Computed values

Within DFT-r2SCAN, a Ga atom (bonded to 4 O; 3.15 Å from the defect) at interstitial H (charge -1; as H on metal; nearest metals Ga at 1.6 Å, In at 2.9 Å, Zn at 2.9 Å, In at 3.1 Å and Zn at 3.1 Å) in InGaZnO₄ (amorphous, low density, 4.75 g/cm³) (remark: such values missed their lab check; a learned potential made the glass; the structure isn't a minimum in HSE06; usually not the lowest form at this charge; includes a lasting rearrangement of the glass) is found to have a ⁷¹Ga NMR quadrupolar coupling parameter C_Q of -19.9 MHz and a ηQ of 0.12.